Computed values

orthorhombic NbW(100) surface (space group Cmmm, No. 65), 11.2 Å film by DFT (PBEsol) -> mean distance to the nearest neighbour 2.699 Å, distance between the film's outermost nuclei 9.547 Å, shortest distance between two atoms 2.622 Å
ScZr2C3 (space group I4/mmm), (001) surface, 13.8 Å film by DFT-LDA -> mean distance to the nearest neighbour 2.268 Å, distance between the film's outermost nuclei 11.49 Å, shortest distance between two atoms 2.214 Å